Formula, Space group, Method, Remark, Result
trigonal cesium rubidium silver telluride (CsRbAg2Te2), #164, r2SCAN, -, min. optical phonon freq. at Γ (imag. as negative) 35.82 1/cm
cubic intermetallic ScCu5, #216, LDA, without LO-TO splitting, ω_max(Γ) 401 1/cm
orthorhombic Ti3Ru2PtFe3Al3, #44, PBEsol, -, ρ_calc 8.420 g/cc; avg. NN distance rNN 2.530 angstrom; lattice parameter along the a axis 4.189 angstrom; unit-cell edge length b 12.55 angstrom; c-axis lattice parameter 5.920 angstrom; average distance between Ru and its 8 nearest neighbours 2.546 angstrom
trigonal Al6N5As, #157, r2SCAN, -, ρ_calc 3.567 g/cc; avg. NN distance rNN 1.937 angstrom; lattice parameter along the a axis 5.637 angstrom; c-axis lattice parameter 5.191 angstrom; mean first-shell distance at the Al site 1.922 angstrom
cubic CdO2, #205, r2SCAN, -, min. optical phonon freq. at Γ (imag. as negative) 81.16 1/cm; average electronic part of the relative permittivity 3.896; orientationally averaged refractive index in the long-wavelength limit 1.974; extraordinary minus ordinary refractive index 0.000
tetragonal intermetallic Mn2FeCoAl8, #139, PBEsol+SOC, -, net spin moment 0.2 Bohr magnetons per atom
ZrPt3Si2, P6/mmm, HISS, -, V/N 16 Å^3/atom
orthorhombic LaScSe2O2, #41, r2SCAN, doubtful: the cell and its end members may not have kept one structure, mixing energy relative to ScSeO and LaSeO in the Cmce structure 52.62 meV per atom
orthorhombic La2Cu4Zn2GaSn, #21, PBEsol, -, V/N 18 Å^3/atom
orthorhombic magnesium nickel oxide (MgNiO2), #47, r2SCAN, -, V/N 9 Å^3/atom
rhombohedral scandium nitride (Sc2N), #166, optB88-vdW, -, in-plane ρ0 × λ (⊥ c) 9.802 10⁻¹⁶ Ω m²; ρλ along the c-axis 41.97 10⁻¹⁶ Ω m²
tetragonal intermetallic LaIrSn3, #107, HSE06, doubtful: it includes the strain energy of another functional's geometry, formation energy from the elements -0.7 eV atom⁻¹